{"compound": "interstitial H near the interface of Si3N4 on GaN(1-100)", "system": "2.2 Å into the GaN from interface 2, bonded to 1 N at charge +1, bonded to 3 Ga at charge -1", "method": "TASK", "remark": "one site in one model; shallow levels aren't counted; its rebonding leaves an atom further out short of a bond", "q(E_F = E_VBM), GaN [e]": 1, "q (E_F at GaN CBM) [e]": -1}